{"formula": "gaseous CF3CH2", "case": "name: 2,2,2-trifluoroethyl radical", "xc": "binary-encounter-Bethe (BEB) theory on Hartree-Fock orbitals with an ωB97M-V threshold", "remark": "not checked against measurements", "electron-impact ionization rate coefficient (Maxwellian electrons, kT = 2 eV) [m³/s]": 4e-17, "electron-impact ionization rate coefficient (Maxwellian electrons, kT = 3 eV) [m³/s]": 3.9e-16, "electron-impact ionization rate coefficient (Maxwellian electrons, kT = 5 eV) [m³/s]": 3.5e-15, "electron-impact ionization rate coefficient (Maxwellian electrons, kT = 10 eV) [m³/s]": 2.6e-14}
{"formula": "thermal ALD of Mo on Mo(110) from Mo(acac)3, then N2H4", "case": "doses: 10 Pa for 2 s then 100 Pa for 10 s, with 5 s purges, acac: acetylacetonate", "xc": "a mean-field microkinetic model on RPBE//rev-vdW-DF2 (worse than guessing on published processes)", "remark": "this model missed its lab check; the precursor already loosens a ligand as it lands; the model has no sink for the precursor's carbon, so any that stays limits growth; saturation is unsure, as dense layers rebuild the surface; no growth of Mo, with solid MoN favoured; that may be false, as this functional puts deposition too far uphill", "net Mo growth per cycle (100 °C) [atoms/nm²]": 0.00}
{"formula": "isolated neutral Te–W atom pair", "case": "lowest potential curve found, separated-atom asymptote set to zero", "xc": "scalar-relativistic r2SCAN", "remark": "not checked against measurements", "interaction energy (0.9 Å apart) [eV]": 469.6, "interaction energy (1 Å apart) [eV]": 299.8}
{"formula": "the gas-phase reaction SiH3(NiPr2) + HF → SiH3F + HNiPr2", "xc": "PBE0-D3(BJ)", "remark": "not checked against measurements; the barrier from the reactants' complex may be much higher", "activation enthalpy at 298 K (one step, from separated reactants) [kJ/mol]": 3.5, "activation entropy at 298 K and 1 bar (one step, from separated reactants) [J/(mol K)]": -163}
{"formula": "amorphous InGaZnO4 of low density (4.75 g/cm³)", "case": "Ga atom (bonded to 4 O; 3.23 Å from the defect) at an O vacancy holding one H (charge +1; as H on metal; the missing O was bonded to 2 In and 1 Ga; nearest metals Ga at 1.9 Å, In at 2.1 Å, In at 2.5 Å, Ga at 3.3 Å and In at 3.7 Å)", "xc": "HSE06 on r2SCAN geometries", "remark": "such values missed their lab check; a learned potential made the glass", "quadrupole coupling C_Q of ⁷¹Ga [MHz]": -16.5}
{"formula": "a-SiO2 with a surface OH coverage of 4.1 per nm²", "case": "tris(tert-butoxy)(hydroxy)silane adsorbed, supercell area of 1.45 nm²", "xc": "ωB97M-V//r2SCAN+rVV10", "remark": "not checked against measurements; one patch of a glass that a learned potential made; the slab has a lower form", "molecular adsorption energy (negative if bound) [eV]": -1.57}
{"formula": "zinc-blende Ge0.5Si0.5", "sg": "#216", "case": "calcium replacing silicon (Ca_Si), ordered approximant, charge state 0, Ca in its relaxed off-site position", "xc": "r2SCAN + T-matrix and Boltzmann transport", "remark": "this method missed its lab check; rough, as its electronic state depends on the k-points; the real, disordered material conducts heat much less well; rough, as an atom is too loosely held to be harmonic; sensitive to a small gap between the defect's levels", "lattice thermal conductivity at 300 K (1e17 defects/cm³) [W/(m K)]": 126, "lattice thermal conductivity at 300 K (1e18 defects/cm³) [W/(m K)]": 114, "lattice thermal conductivity at 300 K (1e19 defects/cm³) [W/(m K)]": 72.5, "lattice thermal conductivity at 300 K (1e20 defects/cm³) [W/(m K)]": 28.1}
{"formula": "surface reaction NH2(ads) + O(ads) → NH(ads) + OH(ads) on Ir(211)", "xc": "harmonic transition-state theory on RPBE//rev-vdW-DF2", "remark": "the barrier may be too low, as DFT didn't follow the whole path; a much lower path may exist", "log10 of the forward rate constant in s⁻¹ (200 °C, per site at unit coverages)": -6.6, "log10 of the forward rate constant in s⁻¹ (300 °C, per site at unit coverages)": -3.3, "log10 of the forward rate constant in s⁻¹ (400 °C, per site at unit coverages)": -0.9, "log10 of the backward rate constant in s⁻¹ (300 °C, per site at unit coverages)": -0.5}
{"formula": "the gas-phase reaction SbI3 + HF → SbFI2 + HI", "xc": "PBE0-D3(BJ)", "remark": "not checked against measurements; the barrier from the reactants' complex may be much higher", "activation enthalpy at 298 K (one step, from separated reactants) [kJ/mol]": 65.7, "activation entropy at 298 K and 1 bar (one step, from separated reactants) [J/(mol K)]": -130}
{"formula": "reactant complex of the gas-phase reaction HfCp2Cl2 + C6H5OH → Hf(OC6H5)CpCl2 + CpH", "case": "singlet; second reactant: a molecular model of a phenolic hydroxyl; surface modeled: an oxidised carbon mask, or a resist", "xc": "r2SCAN-D4//ωB97X-D3(BJ)", "remark": "not checked against measurements", "enthalpy at 298 K relative to the separated reactants [kJ/mol]": -32.3}
{"formula": "Cl2/h-BN (freestanding monolayer)", "case": "adsorbed as the whole molecule, 0.74 per square nanometre", "xc": "r2SCAN+rVV10", "deformation energy of the surface [eV]": 0.01, "deformation energy of the adsorbate [eV]": 0.01, "interaction energy of the deformed adsorbate and surface [eV]": -0.28, "nonlocal dispersion term of the adsorption energy [eV]": -0.11, "zero-point energy change on adsorption [eV]": 0.01, "highest harmonic wavenumber of the adsorbate [cm-1]": 490}
{"formula": "single Cl-for-Mo substitution 3.1 Å under the terminating Si plane of tetragonal MoSi2(112)", "case": "Cl displaced from the lattice site after relaxation", "xc": "BEEF-vdW on rescaled rev-vdW-DF2 geometries", "remark": "the same calculation in rev-vdW-DF2 missed its lab check on pure metals", "substitution energy (Cl taken from gaseous HCl minus ½ H2, Mo returned to solid Mo) [eV]": 5.95, "segregation energy (from the like site 5.0 Å deep, negative if this site is favored) [eV]": -0.96}